Nitrogen at an interstitial site in alpha-quartz silicon dioxide (P3221, trigonal) (charge -2, spin 1/2, about C1 symmetry, nucleus: O with 2 Si at 1.58 to 1.74 Å, 2.57 Å from the atom with the most spin) was studied in r²SCAN on HSE06 geometries (remark: this charge is never the stable one), where its quadrupole coupling eQVzz/h of ¹⁷O equals -4.62 MHz and its net spin on the atom (in its Voronoi cell) equals 0.005 electrons. Within r²SCAN on HSE06 geometries, an oxygen–hafnium divacancy in monoclinic hafnia (charge -1, spin 1/2, on the O site with 3 Hf at a mean 2.08 Å, about C1 symmetry, nucleus: O with 3 Hf at 2.05 to 2.15 Å, 2.59 Å from the atom with the most spin) (remark: this charge is never the stable one) is found to have a quadrupole coupling eQVzz/h of ¹⁷O of 0.99 MHz and a net spin on the atom (in its Voronoi cell) of 0.051 electrons.